DFT results

Q: What does HSE12s give for YIr2GaSi(100) surface in P4/nmm, tetragonal (8.1 Å film) (remark: doubtful: it includes the strain energy of another functional's geometry)?
A: The surface energy is 1.84 J m⁻².

Task: estimate the TASK result for Cs2PtF6(11-20) surface in P-3m1, trigonal (9.3 Å film).
Answer: electron affinity (EA) 3.36 eV

Task: estimate the r²SCAN+SOC result for TaMoN(101) surface in P4/nmm, tetragonal (11.4 Å film) (remark: doubtful: it includes the strain energy of another functional's geometry).
Answer: surface energy 3.42 J m⁻²

Q: What does PBEsol+DMFT give for Zn_Fe in FeIn2Se4 in I-42m, tetragonal (1 in 5)?
A: The long-time d-shell moment in the paramagnet (maximum over sites) is 3.389 Bohr magnetons and the maximum short-time (τ = 0) d-shell moment is 3.455 Bohr magnetons.

Q: What does vdW-DF give for N_O (site 3 of 3) in BaRuO4F in C2/m, monoclinic (1 in 16)?
A: The total spin moment per cell is 3 Bohr magnetons and the largest single-site spin moment (m_max) is 0.484 Bohr magnetons.

Task: estimate the DFT (PBEsol) result for Al_Co in MoCoSi in F-43m, cubic (1 in 8) (remark: doubtful: the average over energy may be far from the value at the Fermi level itself, and can even change the other way).
Answer: electronic density of states near the Fermi level (within about 0.4 eV) 0.976 states/eV per atom

Q: What does N12 give for a (001) film of SrPd4Bi2 (about 11 Å thick (on the ordered crystal's own axes), with As for the outermost Bi)?
A: The electron work function is 3.50 eV.

Task: estimate the DFT (PBEsol) result for TaNi8 in I4/mmm, tetragonal.
Answer: electronic density of states near the Fermi level (within about 0.4 eV) 1.306 states/eV per atom, spin polarization around the Fermi energy -11.08 % and largest single-site spin moment (m_max) 0.140 Bohr magnetons